Computed values

Crystal, Space group, Theory, Remark, Magnetic moment [μB/atom]
Sr2CoO3F, Fmm2, r²SCAN+U, -, 0.00
Cs2Pb3S4, C2/c, r²SCAN+rVV10, -, 0.00
Cs2BiCl6, P-3m1, DFT-r2SCAN, -, 0.00
BaAl2O4, P6322, DFT-r2SCAN, -, 0.00
strontium hydroxide bromide, C2/m, DFT-r2SCAN, -, 0.00
YMgPt, P-62m, DFT-r2SCAN, -, 0.00
TlFe(SO4)2, C2/m, r²SCAN+U, -, 0.00
silver metavanadate, C2, DFT-PBE, -, 0.00
NaBiNi2O6, P312, r²SCAN+rVV10, -, 0.00
Sc3Ir2, R-3, DFT-r2SCAN, -, 0.00
Li2CdHfS4, Pmn21, DFT-HSE06, -, 0.00
Co3Ga, Fm-3m, DFT-r2SCAN, -, 1.25
EuTaWB6, Imm2, DFT-r2SCAN, the magnetic order is undecided, 0.00
Ba4CoO5, P4/nmm, PBE+U, -, 0.00
MnFe2O3(OH)3, Pmn21, r²SCAN+U, -, 0.00
RbNaMn2N4, R3, DFT-r2SCAN, -, 0.00
Ba2Sc2S5, Ima2, r²SCAN+rVV10, -, 0.00
UW2C2, P-3m1, DFT-r2SCAN, the magnetic order is undecided, 0.00
CsCuMn3S4, Ima2, DFT-PBE, -, 0.00
GdI2Br, C2/m, r²SCAN+rVV10, -, 0.00
ScWO3, R3c, r²SCAN+U, -, 0.00
LaRh3Pb2, P6/mmm, DFT-r2SCAN, -, 0.00
BaCdAu2(CN)6, Imm2, DFT-r2SCAN, -, 0.00
VNiSi, Pnma, DFT-r2SCAN, -, 0.00